Formula & Space group & System & Method & Volume [Å³ per atom] \\
\hline
BiInCl6 & R-3 & - & PET-OMat-S+D3(BJ) (machine-learned potential) & 26.5 \\
Cu5Au5Sn2 & P2, No. 3 & at 5 GPa & hybrid DFT (HSE06) & 15.5 \\